DFT results

HSE06 run on V_O near the interfaces of a HfO2/SiO2 bilayer on Si(001), d = 4.6 Å on the amorphous HfO2 side of interface 3 (second SiO2/HfO2 interface), coordinated by 3 Hf (remark: one site in one model; a metastable level; this method missed its lab check) finished: vertical trap level E_T − E_V(Si) for charge +1 → 0 = 1.19 eV, E_rel (q: +1 → 0, after the vertical transition) = 0.87 eV, mass-weighted structural difference between the equilibrium geometries in charge states +1 and 0 = 4.5 amu^½ Å
HSE06 run on Si vacancy near the Al2O3/Si(001) interface, 8.6 Å into the Si from interface 2, the lower (001) face of Si against Al2O3, at a site bonded to 4 Si (remark: one site in one model; one charge is only metastable; a nearby site is lower; a lower state of another sort isn't counted; this method missed its lab check) finished: vertical trap level E_T − E_V(Si) for charge +2 → +1 = -0.08 eV, E_rel (q: +2 → +1, after the vertical transition) = 0.16 eV, vertical trap level E_T − E_V(Si) for charge +1 → +2 = -0.42 eV, E_rel (q: +1 → +2, after the vertical transition) = 0.18 eV, mass-weighted structural difference between the equilibrium geometries in charge states +2 and +1 = 3.6 amu^½ Å